Simulation summary

Formula & Space group & Method & Self-trapping energy for holes [eV] & STH level depth [eV] \\
\hline
Y2O2(SO4) & C2/c & DFT-r2SCAN & 0.83 & 2.26 \\
Li$_{2}$ZnSiO$_{4}$ & Pmn2$_{1}$, orthorhombic & DFT-r2SCAN & 0.65 & 1.82 \\